[r2SCAN+rVV10] Sc2Zn2O5 (space group R3m), neutral O vacancy (site 1 of 5), 36-atom cell, from the pure elements: formation energy = 6.3 eV
[r2SCAN+D3(BJ)] Y4Al4O11 (space group Pm), neutral Al vacancy (5-fold site), 38-atom cell, from the pure elements: formation energy = 2.8 eV
[HSE] Cd₄Se₅TeZn₂ (space group P3m1), neutral cadmium-on-zinc antisite defect (next to 4 Se), 36-site supercell, all Δμ = 0 relative to the elemental phases: formation energy = 0.0 eV
[DFT-LDA] K2As3 (space group Fmmm), neutral As vacancy (site 1 of 2), 30-atom cell, K-rich (remark: doubtful: it includes the strain energy of another functional's geometry): formation energy = 0.4 eV
[HSE] C₆TaV₅ (space group C2/m), neutral vacancy on the carbon sublattice (site 2 of 2), 36-site supercell, all Δμ = 0 relative to the elemental phases (remark: doubtful: it includes the strain energy of another functional's geometry): formation energy = -0.7 eV
[PET-OMat-S (machine-learned potential)] CCrN₄Ti₄ (space group C2/m), neutral vacancy on the nitrogen sublattice (next to 1 Cr and 5 Ti), 30-site supercell, all Δμ = 0 relative to the elemental phases (remark: not the ground state): formation energy = 2.3 eV
[r²SCAN] Li₂PdSb (space group F4̄3m), neutral lithium-on-antimony antisite defect, 32-site supercell, all Δμ = 0 relative to the elemental phases: formation energy = 1.7 eV
[r²SCAN] Al₄In₂P₅Sb (space group P3m1), neutral phosphorus-on-indium antisite defect (next to 4 P), 36-site supercell, all Δμ = 0 relative to the elemental phases: formation energy = 2.6 eV
[GGA-PBEsol] BaCaCdSb2 (space group Cmc21), neutral Cd interstitial, 30-atom cell, from the pure elements: formation energy = 1.0 eV
[r2SCAN+D3(BJ)-ATM] ClHSc (space group R3̄m), neutral vacancy on the hydrogen sublattice, 24-site supercell, all Δμ = 0 relative to the elemental phases (remark: doubtful: it includes the strain energy of another functional's geometry): formation energy = 1.1 eV
[PET-OMat-S (machine-learned potential)] Si₄TaW (space group C2/m), neutral vacancy on the silicon sublattice (next to 5 Si, 2 Ta and 3 W), 36-site supercell, all Δμ = 0 relative to the elemental phases: formation energy = 2.5 eV
[r2SCAN+SOC] CdSe₃Te₄Zn₆ (space group R3m), neutral tellurium-on-selenium antisite defect (site 1 of 3), 42-site supercell, all Δμ = 0 relative to the elemental phases (remark: doubtful: it includes the strain energy of another functional's geometry): formation energy = 0.4 eV
[rev-vdW-DF2] AgAuHf (space group I4mm), neutral vacancy on the silver sublattice, 27-site supercell, all Δμ = 0 relative to the elemental phases (remark: doubtful: it includes the strain energy of another functional's geometry): formation energy = 1.1 eV
[DFT-LDA] AgZn₅ (space group P6̄2m), neutral boron interstitial defect, supercell size: 36 atoms, chemical potential limit: Zn-rich (remark: doubtful: it includes the strain energy of another functional's geometry): formation energy = 2.5 eV
[GAM] CsF₆LaPb (space group P3), neutral lithium interstitial defect, 27-site supercell, all Δμ = 0 relative to the elemental phases (remark: doubtful: it includes the strain energy of another functional's geometry): formation energy = 0.8 eV
[GGA-PBEsol] Ba₂MnS₃ (space group Pnma), neutral vacancy on the barium sublattice (10-fold site), 48-site supercell, all Δμ = 0 relative to the elemental phases (remark: not the ground state): formation energy = 5.2 eV
[DFT-LDA] WMoO4 (space group P-6m2), neutral W vacancy, under +2% of biaxial strain in the (0001) plane, 24-atom cell, from the pure elements (remark: doubtful: it includes the strain energy of another functional's geometry): formation energy = 5.5 eV
[HSE] ScZn2Ge (space group P4/mmm), neutral Zn-on-Sc antisite, 32-atom cell, from the pure elements (remark: doubtful: it includes the strain energy of another functional's geometry): formation energy = 3.1 eV
[PBEsol+D3(BJ)] ordered LiCl₀.₅Br₀.₅ (space group P4̄m2), neutral bromine-on-chlorine antisite defect, 32-site supercell, all Δμ = 0 relative to the elemental phases (remark: doubtful: it includes the strain energy of another functional's geometry): formation energy = 0.3 eV
[PET-OMat-S (machine-learned potential)] As₄Ga₄In₃P₃ (space group R3m), neutral indium-on-gallium antisite defect (site 4 of 4), 42-site supercell, all Δμ = 0 relative to the elemental phases: formation energy = 0.3 eV
[HSE] O₅PVZn (space group C2/c), neutral vacancy on the phosphorus sublattice, 32-site supercell, all Δμ = 0 relative to the elemental phases: formation energy = 7.1 eV
[SOGGA] AuPSr (space group I4̄m2), neutral vacancy on the phosphorus sublattice, 30-site supercell, all Δμ = 0 relative to the elemental phases (remark: doubtful: it includes the strain energy of another functional's geometry): formation energy = 1.8 eV
[LAK] ordered Ge₀.₇₅Si₀.₂₅C (space group Pm), neutral carbon-on-germanium antisite defect (1-fold site), 32-site supercell, all Δμ = 0 relative to the elemental phases (remark: doubtful: it includes the strain energy of another functional's geometry): formation energy = 0.5 eV
[r2SCAN+D3(BJ)-ATM] ordered Hf₀.₅Ti₀.₅V₄Si₃ (space group C2), neutral vacancy on the vanadium sublattice, 32-site supercell, all Δμ = 0 relative to the elemental phases (remark: doubtful: it includes the strain energy of another functional's geometry): formation energy = 3.0 eV